PdCo₃SiGe₃ (space group Cm, no. 8), (100) in-plane biaxial strain of -2.4% by LDA -> electronic DOS in a window of about ±0.2 eV centered on the Fermi energy 0.514 states/eV per atom
YPt₂Pb (space group P6₃/mmc, no. 194) by PBEsol -> electronic DOS in a window of about ±0.2 eV centered on the Fermi energy 0.491 states/eV per atom
RhPdIn₂ (space group Fm3̄m, no. 225) by r2SCAN -> electronic DOS in a window of about ±0.2 eV centered on the Fermi energy 0.490 states/eV per atom, average Fermi velocity 7.090 10⁵ m/s, G_Hill 29.70 GPa, VRH Young's modulus 83.64 GPa, total energy with respect to the P4/mmm structure (form 1) 4.41 meV per atom, Voigt-Reuss-Hill Poisson ratio ν_VRH 0.408
MnAu₂Ag₆ (space group P1̄, no. 2), ε_[100] = -1%, uniaxial by WC -> electronic DOS in a window of about ±0.2 eV centered on the Fermi energy 0.355 states/eV per atom, spin polarisation in the vicinity of the Fermi level -19.97 %, largest atomic spin magnetic moment 4.016 μ_B
Hf₄Ru₃Zn (space group P4/mmm, no. 123), under an applied pressure of 2 GPa by PBEsol -> electronic DOS in a window of about ±0.2 eV centered on the Fermi energy 0.271 states/eV per atom
TaMoSi₃C₅ (space group P3m1, no. 156) by AM05 (remark: doubtful: the average over energy may be far from the value at the Fermi level itself, and can even change the other way) -> electronic DOS in a window of about ±0.2 eV centered on the Fermi energy 0.315 states/eV per atom
WSnSeS₃, two-dimensional structure, with the lattice vectors of WReSeS₃ by LDA -> electronic DOS in a window of about ±0.2 eV centered on the Fermi energy 0.452 states/eV per atom
HfRh₅ (space group Cmmm, no. 65) by LDA -> electronic DOS in a window of about ±0.2 eV centered on the Fermi energy 1.158 states/eV per atom
D022 VAl₃, applied [100]–[001] shear of +3.6% by HSE06 -> electronic DOS in a window of about ±0.2 eV centered on the Fermi energy 0.114 states/eV per atom, E_strained − E_unstrained 6.652 meV per atom, shear stress 4.111 GPa
Hf₄MgC₂As (space group P6̄m2, no. 187) by PBEsol -> electronic DOS in a window of about ±0.2 eV centered on the Fermi energy 0.622 states/eV per atom
W2VS4Te2 (space group P3m1) by optB88-vdW -> electronic DOS in a window of about ±0.2 eV centered on the Fermi energy 0.273 states/eV per atom, spin polarisation in the vicinity of the Fermi level -13.49 %, largest atomic spin magnetic moment 0.673 μ_B
FeNiAl₂ (space group P4/mmm, no. 123) by WC -> electronic DOS in a window of about ±0.2 eV centered on the Fermi energy 0.552 states/eV per atom, average Fermi velocity 3.213 10⁵ m/s
Y2Zr6SO (space group Fm-3m) by LDA -> electronic DOS in a window of about ±0.2 eV centered on the Fermi energy 0.761 states/eV per atom
Y₃FeGa₅ (space group P6̄2m, no. 189) by SOGGA -> electronic DOS in a window of about ±0.2 eV centered on the Fermi energy 0.751 states/eV per atom, spin polarisation in the vicinity of the Fermi level -57.47 %, largest atomic spin magnetic moment 1.422 μ_B
B20 CrGe (space group P213), -0.75% uniaxial strain along [111] by rev-vdW-DF2 -> electronic DOS in a window of about ±0.2 eV centered on the Fermi energy 1.012 states/eV per atom, spin polarisation in the vicinity of the Fermi level 25.20 %, largest atomic spin magnetic moment 0.720 μ_B
BaBiO3 (space group Pm-3m), at 4 GPa by HSE12s -> electronic DOS in a window of about ±0.2 eV centered on the Fermi energy 0.117 states/eV per atom
V₃PdCu (space group I4mm, no. 107), (001) in-plane biaxial strain of +3% by PBEsol -> electronic DOS in a window of about ±0.2 eV centered on the Fermi energy 0.878 states/eV per atom, E_strained − E_unstrained 16.75 meV per atom, average of the two in-plane principal stresses (tension taken as positive) 6.978 GPa
W4AuGeC2 (space group P-6m2), on the lattice of Cr4AuGeC2 by HISS -> electronic DOS in a window of about ±0.2 eV centered on the Fermi energy 0.433 states/eV per atom
Pt₄Ag₃Sn (space group I4/mmm, no. 139) by PBEsol (remark: doubtful: the k-mesh, or the interpolation on it, may be too coarse) -> electronic DOS in a window of about ±0.2 eV centered on the Fermi energy 0.344 states/eV per atom
YFeC2 (space group P4/nmm) by PBEsol -> electronic DOS in a window of about ±0.2 eV centered on the Fermi energy 0.510 states/eV per atom, spin polarisation in the vicinity of the Fermi level -47.05 %, largest atomic spin magnetic moment 0.879 μ_B, magnetocrystalline anisotropy energy (positive for an easy axis) 0.004 meV per atom, MAE density (easy axis if positive) 0.060 MJ/m³, orbital moment m_orb of the most strongly magnetic element 0.021 μ_B
VNi₃ (space group P6₃/mmc, no. 194), with the lattice vectors of VCu₃ by HISS -> electronic DOS in a window of about ±0.2 eV centered on the Fermi energy 0.278 states/eV per atom, spin polarisation in the vicinity of the Fermi level 20.19 %, largest atomic spin magnetic moment 2.555 μ_B
MgY₂ (space group I4/mmm, no. 139) by r2SCAN+rVV10 -> electronic DOS in a window of about ±0.2 eV centered on the Fermi energy 1.283 states/eV per atom, average Fermi velocity 2.172 10⁵ m/s
Co₂Au₆Ni (space group Fmmm, no. 69) by N12 -> electronic DOS in a window of about ±0.2 eV centered on the Fermi energy 1.123 states/eV per atom, spin polarisation in the vicinity of the Fermi level -71.35 %, largest atomic spin magnetic moment 1.694 μ_B
Ni₃P (space group P6₃22, no. 182) by r2SCAN -> electronic DOS in a window of about ±0.2 eV centered on the Fermi energy 0.410 states/eV per atom, second-order elastic constant C11 -314.2 GPa, second-order elastic constant C12 715.0 GPa, second-order elastic constant C13 153.5 GPa, second-order elastic constant C33 196.7 GPa, second-order elastic constant C44 10.28 GPa
Ti4W5 (space group P-3m1) by r2SCAN+SOC -> electronic DOS in a window of about ±0.2 eV centered on the Fermi energy 1.210 states/eV per atom
SrGe₂P₂ (space group R3̄m, no. 166), +1.5% [0001] uniaxial strain, lateral dimensions fixed by rev-vdW-DF2 -> electronic DOS in a window of about ±0.2 eV centered on the Fermi energy 0.050 states/eV per atom, E_strained − E_unstrained 0.964 meV per atom, σ_uniaxial (tensile > 0) 1.030 GPa
GdSc₂ZnN (space group P4/mmm, no. 123) by PBEsol -> electronic DOS in a window of about ±0.2 eV centered on the Fermi energy 0.791 states/eV per atom, spin polarisation in the vicinity of the Fermi level -24.22 %, largest atomic spin magnetic moment 6.869 μ_B, G_Hill 65.12 GPa, VRH Young's modulus 160.5 GPa, second-order elastic constant C11 186.3 GPa
ZrTi₂Mo (space group P4/mmm, no. 123) by PBEsol -> electronic DOS in a window of about ±0.2 eV centered on the Fermi energy 1.590 states/eV per atom, average Fermi velocity 2.949 10⁵ m/s
Ca₂CrO₄ (space group I4/mmm, no. 139), applied [110]–[001] shear of +3% by LDA -> electronic DOS in a window of about ±0.2 eV centered on the Fermi energy 0.331 states/eV per atom, spin polarisation in the vicinity of the Fermi level 85.03 %, largest atomic spin magnetic moment 1.584 μ_B
ScTa₂Ga₄ (space group I4/mmm, no. 139), with the lattice vectors of ScV₂Ga₄ by vdW-DF-cx -> electronic DOS in a window of about ±0.2 eV centered on the Fermi energy 0.392 states/eV per atom
ReZr₂S₂Se₄ (space group P3m1, no. 156) by r2SCAN+rVV10 -> electronic DOS in a window of about ±0.2 eV centered on the Fermi energy 0.324 states/eV per atom
Pt2Al3 (space group P63/mmc), at 9 GPa by WC -> electronic DOS in a window of about ±0.2 eV centered on the Fermi energy 0.389 states/eV per atom